Mo deposition on an Mo(110) substrate by thermal ALD with sequential exposures to Mo(C6H6)(CO)3 and then HCHO, doses: 10 Pa for 2 s then 100 Pa for 10 s, with 5 s purges
functional: a mean-field microkinetic model on r²SCAN+rVV10//rev-vdW-DF2 (worse than guessing on published processes)
remark: this model missed its lab check; the model has no sink for the precursor's carbon, so any that stays limits growth; saturation is unsure, as dense layers rebuild the surface; no growth of Mo, with solid C favoured; that may be false, as this functional puts deposition too far uphill
net areal density of Mo atoms added per cycle at 100 °C: 0.00 atoms/nm²
net areal density of Mo atoms added per cycle at 200 °C: 0.00 atoms/nm²